Calculated properties

formula  symmetry  system  theory  remark  surface energy σ [J m⁻²]
Mg2SeS(10-14) surface  R-3m  -  r²SCAN+rVV10  -  0.56
Zr3Pt10Au2(0001) surface  P3m1  -  DFT (PBEsol)  -  1.07
LaNb2O6(20-1) surface  C2/m  -  r2SCAN meta-GGA  -  0.57
InGaAs2(130) surface  Pmn21  -  r²SCAN+rVV10  -  0.65
CsTh2As2P(0001) surface  P63mc  another termination  r²SCAN+rVV10  may be polar  1.00
Pd7PtIn2Al2(100) surface  Pmm2  -  r²SCAN+rVV10  -  1.80
Ag3InSb2S6(11-23) surface  R3  -  r²SCAN+rVV10  -  0.40
spinel Sn2GeN4(310) surface  -  -  r²SCAN+rVV10  -  1.92
Fe2Co3(103) surface  I4/mmm  -  r2SCAN meta-GGA  -  2.92
LiCu2AsS4(100) surface  I-4  -  r2SCAN meta-GGA  -  0.49
Ba2HfSnO6(100) surface  Fm-3m  -  r2SCAN meta-GGA  -  1.23
ScHfZr2N4(01-18) surface  R-3m  -  r2SCAN meta-GGA  -  1.58
Mg2GeO4  Fd-3m  (211) surface  r2SCAN meta-GGA  -  1.90
Na7Li(111) surface  Fm-3m  -  r2SCAN meta-GGA  -  0.24
TaWSi4(101) surface  P4/mmm  -  r2SCAN meta-GGA  -  2.25
Hf15Ti4C16As4  P63mc  (0001) surface  r²SCAN+rVV10  -  1.36
ZnAl2O4 spinel(100) surface  Fd-3m  another termination  r2SCAN meta-GGA  may be polar  2.29
LiSrAs(001) surface  Pnma  -  r²SCAN+rVV10  -  0.86
Ga2Al4O9(11-22) surface  P-3c1  -  r2SCAN meta-GGA  -  1.89
LiRhSiO4(010) surface  Pnma  -  r2SCAN meta-GGA  -  1.29
Ca6RhCu5As6(10-11) surface  P-62m  -  r2SCAN meta-GGA  -  1.05
MgBeO2(110) surface  I-42d  -  r2SCAN meta-GGA  -  1.37
β-Al2Te3  P21/c  (001) surface  r²SCAN+rVV10  -  0.12
YCuSb(10-14) surface  P63/mmc  -  r2SCAN meta-GGA  -  1.01